| Formula | Space group | Functional | Result |
|---|---|---|---|
| RhIrPd₂ | R3m, rhombohedral | r2SCAN | Rh 4d orbital occupancy per atom 8.1; normalized first moment of the occupied Rh 4d projected density of states about EF -3.09 eV; Ir 5d orbital occupancy per atom 7.8; normalized first moment of the occupied Ir 5d projected density of states about EF -3.74 eV; Pd 4d orbital occupancy per atom 9.2; normalized first moment of the occupied Pd 4d projected density of states about EF -2.81 eV |
| Sr₆Bi₂AsN | P2₁/c, monoclinic | r2SCAN+rVV10 | As 4p orbital occupancy per atom 5.0; As 4p-band center vs. VBM (occupied states) -1.02 eV; N 2p orbital occupancy per atom 4.9; N 2p-band center vs. VBM (occupied states) -1.26 eV |
| Zn2FeRh3O8 | R-3m | r2SCAN+U | Zn 3d orbital occupancy per atom 9.9; Zn 3d-band center vs. VBM (occupied states) -5.96 eV; Fe 3d orbital occupancy per atom 5.7; Fe 3d-band center vs. VBM (occupied states) -6.87 eV; Rh 4d orbital occupancy per atom 7.3; Rh 4d-band center vs. VBM (occupied states) -2.37 eV |
| Cs3Ag2LaF9 | P-3m1 | r2SCAN | Cs 5p orbital occupancy per atom 5.9; normalized first moment of the occupied Cs 5p projected density of states about EF -7.42 eV; Ag 4d orbital occupancy per atom 9.6; normalized first moment of the occupied Ag 4d projected density of states about EF -2.21 eV; La 5d orbital occupancy per atom 1.0; normalized first moment of the occupied La 5d projected density of states about EF -4.68 eV |
| BaPtV2O8 | P-3 | r2SCAN | Ba 5p orbital occupancy per atom 5.9; Ba 5p-band center vs. VBM (occupied states) -10.77 eV; Pt 5d orbital occupancy per atom 7.4; Pt 5d-band center vs. VBM (occupied states) -3.58 eV; V 3d orbital occupancy per atom 3.0; V 3d-band center vs. VBM (occupied states) -3.43 eV |
| Tl₅AuCl₈ | I4̄, tetragonal | r2SCAN+rVV10 | Tl 6s orbital occupancy per atom 1.9; Tl 6s-band center vs. VBM (occupied states) -3.33 eV; Tl 6p orbital occupancy per atom 0.8; Au 5d orbital occupancy per atom 9.0; Au 5d-band center vs. VBM (occupied states) -4.90 eV; Cl 3p orbital occupancy per atom 5.4 |
| PdTi3S6 | P-31c | r2SCAN | Pd 4d orbital occupancy per atom 9.0; normalized first moment of the occupied Pd 4d projected density of states about EF -2.98 eV; Ti 3d orbital occupancy per atom 2.7; normalized first moment of the occupied Ti 3d projected density of states about EF -3.37 eV; S 3p orbital occupancy per atom 4.6; normalized first moment of the occupied S 3p projected density of states about EF -3.84 eV |
| CsSb₄O₆Br | P6/mmm, hexagonal | r2SCAN+rVV10 | O 2p orbital occupancy per atom 5.0; O 2p-band center vs. VBM (occupied states) -2.99 eV; Br 4p orbital occupancy per atom 5.6; Br 4p-band center vs. VBM (occupied states) -1.08 eV |
| ScZrF6 | Fm-3m | r2SCAN | Sc 3d orbital occupancy per atom 1.1; normalized first moment of the occupied Sc 3d projected density of states about EF -7.15 eV; Zr 4d orbital occupancy per atom 1.8; normalized first moment of the occupied Zr 4d projected density of states about EF -6.47 eV; F 2p orbital occupancy per atom 5.6; normalized first moment of the occupied F 2p projected density of states about EF -8.69 eV |
| PbMgGeCl6 | P-31c | r2SCAN+rVV10 | Cl 3p orbital occupancy per atom 5.5; Cl 3p-band center vs. VBM (occupied states) -2.83 eV |
| MnInAlS4 | I-4 | r2SCAN | S 3p orbital occupancy per atom 4.8; S 3p-band center vs. VBM (occupied states) -2.48 eV |
| La₂Ni₃RhSi₄ | P4̄m2, tetragonal | r2SCAN | La 5d orbital occupancy per atom 2.4; normalized first moment of the occupied La 5d projected density of states about EF -2.93 eV; La 4f orbital occupancy per atom 0.2; normalized first moment of the occupied La 4f projected density of states about EF -2.07 eV; Ni 3d orbital occupancy per atom 8.8; normalized first moment of the occupied Ni 3d projected density of states about EF -2.30 eV |
| Mg2Pt4Si3 | Cmce | r2SCAN | Pt 5d orbital occupancy per atom 9.1; normalized first moment of the occupied Pt 5d projected density of states about EF -4.46 eV; Si 3p orbital occupancy per atom 3.0; normalized first moment of the occupied Si 3p projected density of states about EF -4.89 eV |
| Sr₂AgGa₃Al₄ | P4̄m2, tetragonal | r2SCAN | Al 3p orbital occupancy per atom 2.3; normalized first moment of the occupied Al 3p projected density of states about EF -3.16 eV |
| Hf₂Mn₃Ge | R3̄m, rhombohedral | r2SCAN | Ge 4p orbital occupancy per atom 3.2; normalized first moment of the occupied Ge 4p projected density of states about EF -3.89 eV |
| Sr₆As₃O₂ | I4/mmm, tetragonal | r2SCAN+rVV10 | As 4s orbital occupancy per atom 1.8; normalized first moment of the occupied As 4s projected density of states about EF -8.91 eV; As 4p orbital occupancy per atom 4.8; normalized first moment of the occupied As 4p projected density of states about EF -0.71 eV; O 2p orbital occupancy per atom 5.4; normalized first moment of the occupied O 2p projected density of states about EF -2.30 eV |
| ZnIn₂GaSn₂ | Ibam, orthorhombic | r2SCAN | Zn 3d orbital occupancy per atom 10; normalized first moment of the occupied Zn 3d projected density of states about EF -7.63 eV; In 5s orbital occupancy per atom 1.5; normalized first moment of the occupied In 5s projected density of states about EF -4.31 eV; In 5p orbital occupancy per atom 1.5; normalized first moment of the occupied In 5p projected density of states about EF -3.86 eV |
| YAuZn₃ | P2₁/m, monoclinic | r2SCAN | Y 4d orbital occupancy per atom 2.6; normalized first moment of the occupied Y 4d projected density of states about EF -2.65 eV; Au 5d orbital occupancy per atom 9.6; normalized first moment of the occupied Au 5d projected density of states about EF -5.26 eV; Zn 3d orbital occupancy per atom 10; normalized first moment of the occupied Zn 3d projected density of states about EF -7.65 eV |
| NaGdOSe | I4̄m2, tetragonal | r2SCAN | Se 4p orbital occupancy per atom 5.1; Se 4p-band center vs. VBM (occupied states) -1.50 eV |
| Y₆NpO₁₂ | R3̄, rhombohedral | r2SCAN+U | O 2p orbital occupancy per atom 4.8; O 2p-band center vs. VBM (occupied states) -1.71 eV |
| C12H8CuIN4 | P-1 | r2SCAN+rVV10 | Cu 3d orbital occupancy per atom 9.8; Cu 3d-band center vs. VBM (occupied states) -1.06 eV; C 2p orbital occupancy per atom 2.4; C 2p-band center vs. VBM (occupied states) -6.42 eV; N 2p orbital occupancy per atom 3.4; N 2p-band center vs. VBM (occupied states) -5.36 eV |
| TiRhZnIn | F4̄3m, cubic | r2SCAN | Ti 3d orbital occupancy per atom 3.0; normalized first moment of the occupied Ti 3d projected density of states about EF -1.65 eV; Rh 4d orbital occupancy per atom 8.4; normalized first moment of the occupied Rh 4d projected density of states about EF -2.61 eV; Zn 3d orbital occupancy per atom 9.9; normalized first moment of the occupied Zn 3d projected density of states about EF -7.79 eV |
| Sr₂Au₄In₃Al | P4̄m2, tetragonal | r2SCAN | Au 5d orbital occupancy per atom 9.6; normalized first moment of the occupied Au 5d projected density of states about EF -4.91 eV; In 5s orbital occupancy per atom 1.4; normalized first moment of the occupied In 5s projected density of states about EF -5.66 eV; In 5p orbital occupancy per atom 2.5; normalized first moment of the occupied In 5p projected density of states about EF -2.79 eV |
| HfNbSb | Pnma, orthorhombic | r2SCAN | Sb 5p orbital occupancy per atom 3.5; normalized first moment of the occupied Sb 5p projected density of states about EF -4.50 eV |
| RbVO2(SeO4)·3H2O | P21 | r2SCAN | Se 4p orbital occupancy per atom 1.4; Se 4p-band center vs. VBM (occupied states) -5.39 eV; O 2p orbital occupancy per atom 4.9; O 2p-band center vs. VBM (occupied states) -2.44 eV |
| Nb6VRu | I4/mmm | r2SCAN | Nb 4d orbital occupancy per atom 4.2; normalized first moment of the occupied Nb 4d projected density of states about EF -1.94 eV; V 3d orbital occupancy per atom 3.9; normalized first moment of the occupied V 3d projected density of states about EF -1.29 eV; Ru 4d orbital occupancy per atom 7.2; normalized first moment of the occupied Ru 4d projected density of states about EF -2.89 eV |
| KBaVO₄ | Pnma, orthorhombic | r2SCAN | K 3p orbital occupancy per atom 6.0; K 3p-band center vs. VBM (occupied states) -11.68 eV; Ba 5p orbital occupancy per atom 5.9; Ba 5p-band center vs. VBM (occupied states) -9.87 eV; V 3d orbital occupancy per atom 3.0; V 3d-band center vs. VBM (occupied states) -2.54 eV |
| LiTl₃Th₂Te₆ | C2/m, monoclinic | r2SCAN+rVV10 | Tl 6s orbital occupancy per atom 1.9; Tl 6s-band center vs. VBM (occupied states) -4.90 eV; Tl 6p orbital occupancy per atom 1.0; Th 6d orbital occupancy per atom 2.4; Th 5f orbital occupancy per atom 0.6; Th 5f-band center vs. VBM (occupied states) -1.45 eV |
| Ca₃Pd₅Zn₆ | Pmmn, orthorhombic | r2SCAN | Pd 4d orbital occupancy per atom 9.6; normalized first moment of the occupied Pd 4d projected density of states about EF -3.12 eV; Zn 3d orbital occupancy per atom 10; normalized first moment of the occupied Zn 3d projected density of states about EF -7.37 eV |
| Rb₂ThUS₆ | P2₁/c, monoclinic | r2SCAN+rVV10 | Rb 4p orbital occupancy per atom 6.0; Rb 4p-band center vs. VBM (occupied states) -10.00 eV; Th 6d orbital occupancy per atom 2.3; Th 5f orbital occupancy per atom 0.7; Th 5f-band center vs. VBM (occupied states) -1.44 eV; U 6d orbital occupancy per atom 2.9 |
| Ba₂Mn(OH)₆ | P2₁/c, monoclinic | r2SCAN+U | H 1s orbital occupancy per atom 0.3; H 1s-band center vs. VBM (occupied states) -6.70 eV |
| C₁₆H₁₅N₃OS | P1̄, triclinic | r2SCAN+rVV10 | N 2p orbital occupancy per atom 3.3; N 2p-band center vs. VBM (occupied states) -5.91 eV; S 3p orbital occupancy per atom 4.4; S 3p-band center vs. VBM (occupied states) -1.36 eV |